Br3Cl2Cs2Ge2I in P1 by DFT-LDA => mixing energy relative to Cs2Ge2Cl3Br3 and Cs2Ge2I3Br3 in the Cm structure 7.592 meV/atom